Computed values

Crystal, Symmetry, Theory, Remark, Result
hexagonal Ta4Fe2Al, P6/mmm, r2SCAN, -, average volume per atom 15.5 Å^3/atom
rhombohedral SiNF(11-20) slab, R3m, r2SCAN+rVV10, -, E_vac − E_VBM 8.07 eV
hexagonal Ta3InC2, P63/mmc, r2SCAN, -, net magnetization 0.00 μ_B/atom
triclinic Th13N14, P-1, r2SCAN, -, signed distance to the hull of all other phases (positive above) 25 meV atom⁻¹; energy of cohesion 7.08 eV atom⁻¹
rhombohedral MgGe(SO4)3, R3c, r2SCAN, -, average volume per atom 12.8 Å^3/atom
cubic lanthanum stannate, Fd-3m, "r2SCAN, harmonic", -, "r2SCAN frequency of the lowest optical mode at Γ (negative values denote imaginary frequencies) 68 cm-1; largest vibrational wavenumber at the Brillouin-zone centre (r2SCAN, LO shift omitted) 686 cm-1; r2SCAN frequency of the softest cell-doubling mode (imaginary shown as negative) 70 cm-1; largest-magnitude imaginary frequency in the r2SCAN phonon spectrum (shown as negative, 0 if none) 0 cm-1; maximum phonon frequency (r2SCAN) 703 cm-1; average phonon frequency (r2SCAN) 324 cm-1"
orthorhombic La4GeTe4, Cmce, r2SCAN+D4, -, average volume per atom 32.3 Å^3/atom
CaMg3ScO4N, R3m, r2SCAN, -, bulk modulus 155 GPa
RbNbO3, P42/m, r2SCAN, -, net magnetization 0.00 μ_B/atom
monoclinic K2ZrTe3, C2/m, HSE06, -, theoretical band gap Eg 1.72 eV
monoclinic SnGeO4, P2/c, r2SCAN, -, shear modulus 112 GPa; modulus of elasticity in tension 290 GPa
hexagonal RbSc2B2O2, P-6m2, r2SCAN, -, average volume per atom 12.6 Å^3/atom
monoclinic Gd4InAl3Ta2O16, P21, r2SCAN+rVV10, -, formation enthalpy -3.37 eV atom⁻¹
Zn2Fe3RhO8, P4332, r2SCAN+U, the magnetic order is undecided, highest magnetic moment on any atom 4.01 μB; saturation magnetic polarisation Js 1.16 T; min(E_non-FM) − EFM -1 meV per magnetic atom
CdSc4Hf(AsO4)6, Cm, r2SCAN, -, formation enthalpy -2.30 eV atom⁻¹
trigonal DyYF6, P321, r2SCAN, -, average volume per atom 11.4 Å^3/atom
MgSnO3, Ibca, "HSE06 with spin-orbit coupling where it matters, at 300 K", -, conduction-band DOS effective mass from HSE06 0.31 m_e
monoclinic NaBi3Se5, C2/m, r2SCAN+rVV10, -, net magnetization 0.00 μ_B/atom
orthorhombic Ta8CuAu3, Pmmm, r2SCAN, -, bulk modulus 202 GPa
trigonal RbLi2Sc3O6(01-14) slab, P-3m1, r2SCAN+rVV10, -, ionization potential (semilocal DFT) 4.79 eV; CBM depth below vacuum (semi-local functional) 0.84 eV
PdTi39N40, Cm, r2SCAN, -, net magnetization 0.00 μ_B/atom
monoclinic Mg2TaN3, P21/c, r2SCAN, -, average volume per atom 10.4 Å^3/atom
pyrochlore cadmium pyrotantalate(311) slab, -, r2SCAN, -, surface energy σ 1.50 J/m^2
tetragonal MgZnSe2(100) slab, P-4m2, r2SCAN, -, surface energy σ 0.48 J/m^2